First-principles data

With r2SCAN meta-GGA, we obtain for Pd3PtSi2 (space group Pmc21) an absorption of a small sphere in water (400 to 700 nm) of 14 μm²/μm³ and an absorption of a small sphere in water (700 to 1350 nm) of 4.8 μm²/μm³. Calculations on Sr2Pt3GeSi4 (space group P-4m2) with r2SCAN meta-GGA yield an absorption of a small sphere in water (400 to 700 nm) of 23 μm²/μm³ and an absorption of a small sphere in water (700 to 1350 nm) of 5.3 μm²/μm³. With r2SCAN meta-GGA, we obtain for Cu3Au-type ScIr3 an absorption of a small sphere in water (400 to 700 nm) of 14 μm²/μm³ and an absorption of a small sphere in water (700 to 1350 nm) of 2.8 μm²/μm³. With r2SCAN meta-GGA, we obtain for YScS (space group Pmmn) an absorption of a small sphere in water (400 to 700 nm) of 30 μm²/μm³ and an absorption of a small sphere in water (700 to 1350 nm) of 7.7 μm²/μm³. Calculations on Sc3Cu2Zn3 (space group P-62m) with r2SCAN meta-GGA yield an absorption of a small sphere in water (400 to 700 nm) of 25 μm²/μm³ and an absorption of a small sphere in water (700 to 1350 nm) of 5.5 μm²/μm³. With r²SCAN+rVV10, we obtain for La4As2TeS (space group Imma) an absorption of a small sphere in water (400 to 700 nm) of 8.8 μm²/μm³ and an absorption of a small sphere in water (700 to 1350 nm) of 20 μm²/μm³. With r2SCAN meta-GGA, we obtain for MgIr3B4 (space group Cmcm) an absorption of a small sphere in water (400 to 700 nm) of 9.2 μm²/μm³ and an absorption of a small sphere in water (700 to 1350 nm) of 5.3 μm²/μm³. With r2SCAN meta-GGA, we obtain for Rh2CuAl3 (space group Cmmm) an absorption of a small sphere in water (400 to 700 nm) of 24 μm²/μm³ and an absorption of a small sphere in water (700 to 1350 nm) of 6.0 μm²/μm³. With r2SCAN meta-GGA, we obtain for BaMgPdGa2 (space group Imm2) an absorption of a small sphere in water (400 to 700 nm) of 21 μm²/μm³ and an absorption of a small sphere in water (700 to 1350 nm) of 5.0 μm²/μm³. With r2SCAN meta-GGA, we obtain for ScRhAl (space group Pnma) an absorption of a small sphere in water (400 to 700 nm) of 16 μm²/μm³ and an absorption of a small sphere in water (700 to 1350 nm) of 4.9 μm²/μm³. Calculations on Ba3Mg2Sn9 (space group Immm) with r2SCAN meta-GGA yield an absorption of a small sphere in water (400 to 700 nm) of 13 μm²/μm³ and an absorption of a small sphere in water (700 to 1350 nm) of 3.8 μm²/μm³. With r2SCAN meta-GGA, we obtain for Pd6B (space group Fddd) an absorption of a small sphere in water (400 to 700 nm) of 19 μm²/μm³ and an absorption of a small sphere in water (700 to 1350 nm) of 4.7 μm²/μm³.